ZrNiP (I4₁md, tetragonal) | r2SCAN+rVV10 | volume: 14.7 Å³ per atom
LaTi₇O₁₂ (Cc, monoclinic) | r2SCAN+U | volume: 11.7 Å³ per atom
LiScO2 (I41/amd) | r²SCAN | calculated least direct gap: 4.53 eV
Ag₂CdGeO₄ (C2/m, monoclinic) | r²SCAN | volume: 13.5 Å³ per atom
PdSi₃ (Cmcm, orthorhombic) | r²SCAN | formation energy: -0.20 eV per atom
iron(II) titanate (Cc, monoclinic) | r2SCAN+U | net magnetic moment: 0.00 μB per atom
Nb3O2Br2F9 (P-1) | rev-vdW-DF2 | calculated excess of a free layer's least direct gap over its band gap: 0.12 eV | depth of a free layer's highest filled level below the vacuum's: 8.20 eV | step in the vacuum level across a free layer: 1.34 eV | calculated excess of a free layer's band gap over the crystal's: 0.00 eV | net moment of a free layer: 0 μB per nm²
CuPN₂(101) slab (I-42d, tetragonal) | r²SCAN (remark: may be polar) | surface energy: 1.77 J/m²